First-principles data

fluorinated MgO(111), with 13.1 bridging F per nm², surface Mg atom (bonded to 3 F and 2 O, and to O of the adsorbate; 0.6 Å below the adsorbate-free surface's top heavy atom; one of 3 alike) beside adsorbed atomic O, coverage 1.09 per nm² by r2SCAN ΔSCF on r2SCAN+rVV10 geometries (remark: its lab check passed, but had no case like this; a bond of the surface opens) → Mg 2p3/2 core-level shift with respect to the substrate line 1.02 eV, initial-state contribution to the Mg 2p3/2 core-level shift relative to the substrate peak 0.57 eV, final-state term of ΔEB(Mg 2p3/2) relative to the substrate peak 0.45 eV